Calculated properties

r2SCAN+rVV10 run on hexagonal PtSn (101̄0) deposited on cubic Laves phase YRh₂ (100) finished: work of separation = 3.19 J/m², shortest distance across = 2.61 Å, contact potential = 0.85 eV
r2SCAN+rVV10 run on CuZn (110) on lithium niobate-structured LiNbO₃ (112̄0) finished: spacing = 1.76 Å